Computed values

CuScOS (space group P2221); r²SCAN; field gradient Vzz (S) -3.39 ×10²¹ V/m²; field gradient's asymmetry (S) 0.44; quadrupole coupling size (S) 5.69 MHz; highest NQR line (S) 2.94 MHz
Au3SbS3 (space group R3c); r²SCAN; field gradient Vzz (Sb) -21.8 ×10²¹ V/m²; field gradient's asymmetry (Sb) 0.00; quadrupole coupling size (Sb) 286 MHz; highest NQR line (Sb) 85.7 MHz; field gradient Vzz (S) -9.66 ×10²¹ V/m²; field gradient's asymmetry (S) 0.58
TaNiB (space group Pnma); r²SCAN; field gradient Vzz (Ta) -9.44 ×10²¹ V/m²; field gradient's asymmetry (Ta) 0.05; quadrupole coupling size (Ta) 724 MHz; highest NQR line (Ta) 155 MHz; field gradient Vzz (Ni) 2.71 ×10²¹ V/m²; field gradient's asymmetry (Ni) 0.04
UI2F (space group R3m); r²SCAN+rVV10; field gradient Vzz (F) -5.60 ×10²¹ V/m²; field gradient's asymmetry (F) 0.03
Sc2Pt2GaGe3 (space group Cm); r²SCAN; field gradient Vzz (Ga) 6.09 ×10²¹ V/m²; field gradient's asymmetry (Ga) 0.10; quadrupole coupling size (Ga) 25.2 MHz; highest NQR line (Ga) 12.6 MHz
Y4Mg3Mn2 (space group P2/m); r²SCAN; field gradient Vzz (Mn) 3.27 ×10²¹ V/m²; field gradient's asymmetry (Mn) 0.81; quadrupole coupling size (Mn) 26.1 MHz; highest NQR line (Mn) 7.13 MHz
BiCu3O4 (space group Pm-3n); r²SCAN+U; field gradient Vzz (Bi) 0.00 ×10²¹ V/m²; field gradient Vzz (Cu) 3.42 ×10²¹ V/m²; field gradient's asymmetry (Cu) 0.00; quadrupole coupling size (Cu) 18.2 MHz; highest NQR line (Cu) 9.10 MHz; field gradient Vzz (O) -2.72 ×10²¹ V/m²
Bi3InSe6 (space group R3m); r²SCAN+rVV10; field gradient Vzz (In) 7.98 ×10²¹ V/m²; field gradient's asymmetry (In) 0.00; quadrupole coupling size (In) 149 MHz; highest NQR line (In) 24.8 MHz
MnFe2Rh (space group I-4m2); r²SCAN; field gradient Vzz (Mn) -1.81 ×10²¹ V/m²; field gradient's asymmetry (Mn) 0.00; quadrupole coupling size (Mn) 14.5 MHz; highest NQR line (Mn) 4.34 MHz; field gradient Vzz (Rh) 2.71 ×10²¹ V/m²; field gradient's asymmetry (Rh) 0.00
Ac3WO7 (space group Cmcm); r²SCAN+U; field gradient Vzz (W) -22.7 ×10²¹ V/m²; field gradient's asymmetry (W) 0.40
Rb2LiNbS4 (space group Fddd); r²SCAN+rVV10; field gradient Vzz (S) -0.75 ×10²¹ V/m²; field gradient's asymmetry (S) 0.83; quadrupole coupling size (S) 1.27 MHz; highest NQR line (S) 0.702 MHz
Sc6Pt2S (space group P2_1/c); r²SCAN; field gradient Vzz (S) -1.20 ×10²¹ V/m²; field gradient's asymmetry (S) 0.94; quadrupole coupling size (S) 2.01 MHz; highest NQR line (S) 1.14 MHz